Computed values

Tl2InBiBr6 (space group R3), I substitutional on Br (IBr) (site 2 of 2), 1 in every 18 substituted
functional: PBEsol
substitution energy: 0.35 eV

BaMgPt2In (space group I-4m2), Cd substitutional on In (CdIn), 1 in every 5 substituted
functional: HSE06
substitution energy: 0.42 eV

CoPt3Ni2Al6 (space group C2/m), Ge substitutional on Al (GeAl) (next to 2 Co, 2 Ni and 4 Pt), 1 in every 12 substituted
functional: r²SCAN
remark: not the ground state
substitution energy: 1.94 eV

Ba2CaAl2As4 (space group P-1), Sn substitutional on Al (SnAl), 1 in every 8 substituted
functional: HSE06
remark: doubtful
substitution energy: 1.73 eV

pentaniobium trisilicide (Nb5Si3) (space group Fmmm), Y substitutional on Nb (YNb) (site 3 of 3), 1 in every 20 substituted
functional: LDA
remark: doubtful: it includes the strain energy of another functional's geometry
substitution energy: 0.67 eV

K2MgC2O6 (space group R-3m), Al substitutional on C (AlC), 1 in every 8 substituted
functional: HSE06
substitution energy: 1.19 eV

herzenbergite (stannous sulfide), Be substitutional on Sn (BeSn), 1 in every 16 substituted
functional: r²SCAN
substitution energy: -0.51 eV

TiCoAl (space group I4mm), Nb substitutional on Ti (NbTi), 1 in every 9 substituted
functional: LDA
remark: doubtful: it includes the strain energy of another functional's geometry
substitution energy: 0.37 eV

ScHfZr2 (space group P4/mmm), Ta substituting for Hf, 1 in 8
functional: r²SCAN
substitution energy: 0.47 eV

LuPdSn (space group P31m), Hf substituting for Lu, 1 in 9
functional: r2SCAN+D3(BJ)+SOC
remark: doubtful: it includes the strain energy of another functional's geometry
substitution energy: 0.95 eV

Mg2Cd2S3Se (space group P3m1), Hg substitutional on Cd (HgCd) (next to 1 S and 3 Se), 1 in every 8 substituted
functional: r²SCAN
substitution energy: 1.12 eV

YPd5Ga (space group P4/mmm), Cd substituting for Ga, 1 in 4
functional: MACE-MPA-0 (machine-learned potential)
substitution energy: 1.75 eV